[PBEsol (partly with r2SCAN force constants) + T-matrix and Boltzmann transport] 3C-silicon carbide (space group F-43m, no. 216), Cu-for-Si substitution, charge state -1, 2 unpaired electrons, free-carrier scattering neglected, defect concentration 1 × 10²⁰ cm⁻³, T = 300 K, RTA (remark: the same calculation in r2SCAN missed its lab check on dopants that give free carriers; the defect's scattering is probably a little low; leaves out scattering by the defect's spin or reorientation; may not be converged in the phonon mesh; rough, as its electronic state depends on the k-points; sensitive to a small gap between the defect's levels): phonon frequency at 50% cumulative lattice thermal conductivity = 7.6 THz, phonon mean free path Λ corresponding to a normalized cumulative thermal conductivity of 50% = 46 nm